First-principles data

A neutral vacancy on the Se sublattice (V_Se) in Zr3Se2Te4 in P-3m1, no. 164 (vs. pure elements, 36 atoms/cell) was studied in r2SCAN+D3(BJ), where its formation energy equals 3.9 eV. Within HSE, a neutral O vacancy (next to 1 V) in VNbW2O10 in P4mm (28-atom cell, from the pure elements) (remark: doubtful: it includes the strain energy of another functional's geometry) is found to have a formation energy of 2.9 eV. Within GGA-PBEsol, a neutral Al vacancy (site 2 of 3) in InAl3B2P6 in P1 (24-atom cell, from the pure elements) (remark: doubtful: the cell, or its vacuum, may be too small for this result) is found to have a formation energy of 2.6 eV. Within HSE, a neutral Al interstitial (Al_i) in AlZr3S in Cmcm, no. 63 (vs. pure elements, 30 atoms/cell) (remark: doubtful: it includes the strain energy of another functional's geometry) is found to have a formation energy of 2.2 eV. Within SevenNet-l3i5 (machine-learned potential), a neutral vacancy on the Zr sublattice (v_Zr) in Bi2VZr3Hf3 in P31m, no. 157 (vs. pure elements, 27 atoms/cell) is found to have a formation energy of 1.6 eV. A neutral vacancy on the Ti sublattice (V_Ti) (site 2 of 2) in TaTi4Hf3N8 in R-3m, no. 166 (vs. pure elements, 32 atoms/cell) was studied in r²SCAN, where its formation energy equals 2.6 eV. Within r²SCAN, a neutral vacancy on the Au sublattice (V_Au) (site 5 of 5) in Au15Pt in P-6m2, no. 187 (supercell of 32 atoms, under platinum-rich conditions) is found to have a formation energy of 0.5 eV. Within r2SCAN+D3(BJ), a neutral Ga interstitial (Ga_i) in GaPd5Y in P4/mmm, no. 123 (vs. pure elements, 28 atoms/cell) is found to have a formation energy of -2.0 eV. Within PBEsol+D3(BJ), a neutral Si-on-Zn antisite (4-fold site) in MgZn3Si2O8 in Imm2 (28-atom cell, from the pure elements) (remark: doubtful: it includes the strain energy of another functional's geometry) is found to have a formation energy of 2.1 eV. Within GGA-PBEsol, a neutral Nb vacancy (next to 8 Mn) in Nb4Mn3Fe in Pmmm (32-atom cell, from the pure elements) is found to have a formation energy of 3.4 eV. A neutral vacancy on the C sublattice (V_C) (site 2 of 3) in Zr7C3N4 in Cm, no. 8 (vs. pure elements, 42 atoms/cell) was studied in r²SCAN, where its formation energy equals 2.1 eV. A neutral As interstitial (As_i) in TiSc5As6 in C2/m, no. 12 (vs. pure elements, 36 atoms/cell) was studied in GGA-PBEsol (remark: doubtful: the cell isn't fully relaxed), where its formation energy equals 4.0 eV. Within GGA-PBEsol, a neutral Mo vacancy (next to 1 Al, 10 Mo and 3 Ti) in TiMo6Al in C2/m (24-atom cell, from the pure elements) is found to have a formation energy of 3.6 eV. Within HSE, a neutral O interstitial in Cd6SeTe5 in P1 (24-atom cell, from the pure elements) is found to have a formation energy of 0.1 eV. Neutral Si on the Sn site (Si_Sn) (site 5 of 5) in Sn5Ge3Si4 in Pm, no. 6 (vs. pure elements, 24 atoms/cell) was studied in HSE (remark: doubtful: it includes the strain energy of another functional's geometry), where its formation energy equals 0.0 eV. Within PET-OMat-S (machine-learned potential), a neutral Y-on-Fe antisite in Y2Fe2CSi2 in C2/m (28-atom cell, from the pure elements) is found to have a formation energy of 4.1 eV. A neutral vacancy on the Al sublattice (V_Al) in Al2GaAs2Sb in Imm2, no. 44 (vs. pure elements, 30 atoms/cell) was studied in MS-B86bl (remark: doubtful: it includes the strain energy of another functional's geometry), where its formation energy equals 3.6 eV. Within r²SCAN, neutral Hf on the vanadium site (Hf_V) (site 1 of 2) in V3HfC4 in R-3m, no. 166 (vs. pure elements, 32 atoms/cell) is found to have a formation energy of -0.4 eV. Within GGA-PBEsol, a neutral Cu interstitial in Sn5Ge7 in P3m1 (36-atom cell, Sn-rich) (remark: doubtful) is found to have a formation energy of 0.7 eV. Within GGA-PBEsol, a neutral vacancy on the As sublattice (V_As) in ordered AlP0.75As0.25 in Amm2, no. 38 (vs. pure elements, 32 atoms/cell) is found to have a formation energy of 3.8 eV. A neutral vacancy on the Pt sublattice (V_Pt) (site 1 of 5) in ordered PtS0.2Se1.6Te0.2 in P3m1, no. 156 (vs. pure elements, 45 atoms/cell) was studied in optB88-vdW (remark: doubtful: it includes the strain energy of another functional's geometry), where its formation energy equals 2.4 eV. A neutral vacancy on the Mo sublattice (V_Mo) (next to 4 Mo and 4 Ta) in Mo3Ta2 in R-3m, no. 166 (supercell of 35 atoms, under tantalum-rich conditions) was studied in PET-MAD-S 1.6 (machine-learned potential), where its formation energy equals 3.3 eV. Within GGA-PBEsol, a neutral vacancy on the Ge sublattice (V_Ge) in HfGe3Si2N8 in R3m, no. 160 (vs. pure elements, 28 atoms/cell) is found to have a formation energy of 4.3 eV. Within SevenNet-l3i5 (machine-learned potential), a neutral vacancy on the O sublattice (V_O) in Cu2BaO4 in I41/a, no. 88 (vs. pure elements, 28 atoms/cell) is found to have a formation energy of 1.2 eV. Within HSE, a neutral Ga-on-Al antisite in InGa2AlP4 in Pmm2 (32-atom cell, from the pure elements) (remark: doubtful: it includes the strain energy of another functional's geometry) is found to have a formation energy of 0.5 eV. A neutral vacancy on the S sublattice (V_S) (site 2 of 5) in ordered CdS0.875Se0.125 in Pmm2, no. 25 (vs. pure elements, 32 atoms/cell) was studied in WC (remark: doubtful: it includes the strain energy of another functional's geometry), where its formation energy equals 3.0 eV. Neutral As on the Pd site (As_Pd) (12-fold site) in Pd5LaCaAs2 in P4/mmm, no. 123 (vs. pure elements, 36 atoms/cell) was studied in GGA-PBEsol, where its formation energy equals 1.0 eV. Within PET-OMat-S (machine-learned potential), a neutral Sb interstitial in Ca2MgPd3Sb4 in P-4m2 (30-atom cell, from the pure elements) is found to have a formation energy of 1.7 eV. A neutral B interstitial (B_i) in ordered LaZn2Sn0.5Ge1.5 in P-4m2, no. 115 (vs. pure elements, 30 atoms/cell) was studied in PET-OMat-S (machine-learned potential), where its formation energy equals 1.6 eV. A neutral C interstitial (C_i) in ZnAg2Sr in R-3m, no. 166 (vs. pure elements, 32 atoms/cell) was studied in SevenNet-0 (machine-learned potential), where its formation energy equals 2.6 eV. A neutral vacancy on the Si sublattice (V_Si) (site 11 of 14) in ordered Sn0.0625Ge0.0625Si0.875 in P1, no. 1 (vs. pure elements, 48 atoms/cell) was studied in BEEF-vdW (remark: doubtful: it includes the strain energy of another functional's geometry), where its formation energy equals 3.4 eV. A neutral vacancy on the F sublattice (V_F) in Mo2Ag6O7F3Cl in P3m1, no. 156 (vs. pure elements, 38 atoms/cell) was studied in rMS-RPBEl (remark: doubtful: it includes the strain energy of another functional's geometry), where its formation energy equals 3.9 eV.